Calculations on titanium niobium germanide (TiNb2Ge) [Cmcm, #63] with BEEF-vdW (remark: doubtful: it includes the strain energy of another functional's geometry) yield an energy of mixing from Ti3Ge and Nb3Ge in the Cmcm structure of 48.09 meV/atom.